First-principles data

r2SCAN run on tetragonal PtRh₄Ru₄ in I4/mmm finished: quadrupole asymmetry parameter for ruthenium = 0.30